DFT results

[r²SCAN] NbCoAs (Pnma), (001) surface, ending in Nb over As: sphere-integrated magnetic moment of the topmost cobalt atoms = 1.54 Bohr magnetons